First-principles data

formula, space group, theory, m(Sc) [Bohr magnetons], m(Co) [Bohr magnetons]
ScCo4Sn6, I-42m, DFT (r2SCAN), 0.12, 0.38